First-principles data

Crystal, System, Functional, Remark, Passivation reaction energy (negative if exothermic) exchanging atoms with H2 molecules (Fermi level at mid-gap of amorphous InGaZnO4) [eV]
"W replacing Ga, with added H, close to the interface of the a-SiO2/a-InGaZnO4 heterostructure, model no. 2", "a-InGaZnO4 side of interface 1, d = 6.8 Å", HSE, one site in one model; includes a wider rearrangement of the stack; an unsure charge correction; not checked against measurements, -2.40